First-principles data

Q: What does r²SCAN+rVV10 give for Sn4As2P (I-42m)?
A: The Fermi-level DOS including spin-orbit effects is 0.53 per eV per atom.

Q: What does r2SCAN give for Ni6Pd5Pt (Immm)?
A: The Fermi-level DOS including spin-orbit effects is 1.25 per eV per atom.

Task: estimate the r²SCAN+rVV10 result for CuInTiTe3 (P2_1/m).
Answer: Fermi-level DOS including spin-orbit effects 0.12 per eV per atom

Task: estimate the r2SCAN result for HfZnGaAl (Pmmm).
Answer: Fermi-level DOS including spin-orbit effects 0.23 per eV per atom

Q: What does r²SCAN+rVV10 give for Ca3Sn4Te8 (C2/m)?
A: The Fermi-level DOS including spin-orbit effects is 0.23 per eV per atom.

Task: estimate the r²SCAN+rVV10 result for Ba6GaSb2 (P-62m).
Answer: Fermi-level DOS including spin-orbit effects 0.61 per eV per atom

Q: What does r2SCAN give for TaMnB2 (Pnma)?
A: The Fermi-level DOS including spin-orbit effects is 0.35 per eV per atom and the atomization energy per atom with SOC is 6.36 eV/atom.

Task: estimate the r2SCAN result for Zr10GaSb6 (P-31m).
Answer: Fermi-level DOS including spin-orbit effects 0.50 per eV per atom

Q: What does r2SCAN give for SmNi4Sn2 (I4/mcm)?
A: The Fermi-level DOS including spin-orbit effects is 0.59 per eV per atom.

Q: What does r2SCAN give for Zr2IrSi2 (Immm)?
A: The Fermi-level DOS including spin-orbit effects is 0.52 per eV per atom and the atomization energy per atom with SOC is 6.45 eV/atom.

Task: estimate the r2SCAN result for Ru3Ir5 (I-4m2).
Answer: Fermi-level DOS including spin-orbit effects 0.90 per eV per atom and atomization energy per atom with SOC 6.32 eV/atom

Q: What does r2SCAN give for YHg2 (P6/mmm)?
A: The Fermi-level DOS including spin-orbit effects is 0.52 per eV per atom.